DFT results

According to rev-vdW-DF2, gaseous In(C13H20N2O2)Cl (C13H20N2O2 has SMILES CC([O-])=CC(C)=NCCCN=C(C)C=C(C)[O-]) (from the crystal with space group P-1, 4 formula units per primitive cell) has a dipole moment of 6.70 D, a mean In-Cl bond length of 2.384 Å, a mean In-O bond length of 2.138 Å and a mean In-N bond length of 2.213 Å.
According to scalar-relativistic r2SCAN, the S–Tc pair (neutral atoms, isolated) (for the lowest state found, signed by the polarity of the technetium end) has a dipole moment (0.6 Å apart) of 0.02 D, a dipole moment (0.7 Å apart) of 3.70 D, a dipole moment (0.8 Å apart) of 1.46 D, a dipole moment (0.9 Å apart) of 2.79 D, a dipole moment (1 Å apart) of 1.81 D and a dipole moment (1.1 Å apart) of 1.05 D.
According to scalar-relativistic r2SCAN, the Sr–Au pair (neutral atoms, isolated) (for the lowest state found, signed by the polarity of the gold end) has a dipole moment (0.8 Å apart) of -5.33 D, a dipole moment (0.9 Å apart) of -4.97 D, a dipole moment (1 Å apart) of -5.19 D, a dipole moment (1.1 Å apart) of -5.59 D, a dipole moment (1.2 Å apart) of -6.02 D and a dipole moment (1.3 Å apart) of -6.40 D.
According to scalar-relativistic r2SCAN, the P–Ca pair (neutral atoms, isolated) (for the lowest state found, signed by the polarity of the calcium end) has a dipole moment (0.15 Å apart) of -0.63 D, a dipole moment (0.2 Å apart) of 0.13 D, a dipole moment (0.25 Å apart) of 0.83 D, a dipole moment (0.3 Å apart) of 0.22 D, a dipole moment (0.35 Å apart) of 3.50 D and a dipole moment (0.4 Å apart) of 3.70 D.
At the rev-vdW-DF2 level, gaseous Ga(C11H24N3)3 (C11H24N3 has SMILES CCN(CC)C(=NC(C)C)[N-]C(C)C) (from the crystal with space group C2/c, 2 formula units per primitive cell, hypothetical packing copied from the In analogue) shows a dipole moment of 0.04 D and a mean Ga-N bond length of 2.114 Å.
At the ωB97M-V without VV10//ωB97X-D3(BJ) level, gaseous RuH(CO)3 (name: tricarbonylhydridoruthenium) shows a dipole moment of 0.69 D.
According to scalar-relativistic r2SCAN, the V–As pair (neutral atoms, isolated) (for the lowest state found, signed by the polarity of the arsenic end) has a dipole moment (1.2 Å apart) of 0.90 D, a dipole moment (1.3 Å apart) of -0.02 D, a dipole moment (1.4 Å apart) of -0.82 D, a dipole moment (1.5 Å apart) of -1.48 D, a dipole moment (1.6 Å apart) of -2.33 D and a dipole moment (1.8 Å apart) of -3.25 D.
At the ωB97X-D3(BJ) level, gaseous Ru(CH3O)Cp(CO)2 shows a dipole moment of 3.66 D.
At the scalar-relativistic r2SCAN level, the P–Co pair (neutral atoms, isolated) (for the lowest state found, signed by the polarity of the cobalt end) shows a dipole moment (0.2 Å apart) of -5.52 D, a dipole moment (0.25 Å apart) of -4.30 D, a dipole moment (0.3 Å apart) of -4.22 D, a dipole moment (0.35 Å apart) of -3.80 D, a dipole moment (0.4 Å apart) of -0.84 D and a dipole moment (0.45 Å apart) of 1.36 D.
According to scalar-relativistic r2SCAN, the Xe–Hg pair (neutral atoms, isolated) (for the lowest state found, signed by the polarity of the mercury end) has a dipole moment (2.6 Å apart) of -2.11 D, a dipole moment (2.8 Å apart) of -1.61 D, a dipole moment (3 Å apart) of -1.18 D, a dipole moment (3.25 Å apart) of -0.77 D, a dipole moment (3.5 Å apart) of -0.48 D and a dipole moment (3.75 Å apart) of -0.29 D.
According to scalar-relativistic r2SCAN, an isolated pair of neutral C and Mn atoms (lowest electronic state found, positive if the Mn end is positive) has a dipole moment (0.8 Å apart) of 0.57 D, a dipole moment (0.9 Å apart) of -1.23 D, a dipole moment (1 Å apart) of -0.58 D, a dipole moment (1.1 Å apart) of 0.15 D, a dipole moment (1.2 Å apart) of 0.87 D and a dipole moment (1.3 Å apart) of 1.52 D.
At the PBE0-D3(BJ) level, gaseous Sb(CF3)Cl2 shows a dipole moment of 2.51 D, a HOMO energy of -8.30 eV, a computed HOMO-LUMO gap of 6.08 eV, a zero-point energy of 42.1 kJ/mol, a standard entropy at 298 K of 399 J/(mol K) and a harmonic wavenumber of the strongest infrared band of 1130 cm-1.
According to ωB97M-V without VV10//ωB97X-D3(BJ), gaseous Ti(tBu)Cl3 (name: (tert-butyl)trichlorotitanium) has a dipole moment of 3.00 D.
According to scalar-relativistic r2SCAN, an isolated pair of neutral Rh and Cd atoms (lowest electronic state found, positive if the Cd end is positive) has a dipole moment (0.35 Å apart) of 0.28 D, a dipole moment (0.4 Å apart) of -1.47 D, a dipole moment (0.45 Å apart) of -1.43 D, a dipole moment (0.5 Å apart) of -1.97 D, a dipole moment (0.6 Å apart) of -1.43 D and a dipole moment (0.7 Å apart) of -1.14 D.
According to ωB97X-D3(BJ), gaseous Ru(CH3)Cp(CO)2 has a dipole moment of 3.07 D.
According to PBE0-D3(BJ), gaseous SiF3 has a dipole moment of 1.11 D, a HOMO energy of -7.92 eV, a computed HOMO-LUMO gap of 4.48 eV, a zero-point energy of 22.1 kJ/mol, a standard entropy at 298 K of 283 J/(mol K) and a harmonic wavenumber of the strongest infrared band of 954 cm-1.